DFT results

hexagonal Ti₄GaC₂P (P-6m2, hexagonal)
functional: r²SCAN+SOC
mean atomic volume: 13.1 A^3/atom

monoclinic Ba₂CaPbS₄ (P2/m, monoclinic)
functional: DFT-LDA
remark: doubtful
electron effective mass m*: 0.45 m₀

A15 W3Si (Pm-3n)
functional: DFT (PBEsol)
electronic DOS in a window of about ±0.4 eV centered on the Fermi energy: 0.420 states/eV per atom
largest normal-mode wavenumber at the simulation cell's Brillouin-zone center: 327.9 1/cm

triclinic BeCdGeS₃O (P1, triclinic), biaxial ε_∥ = +1%, (010) plane
functional: DFT (PBEsol)
mean atomic volume: 18.6 A^3/atom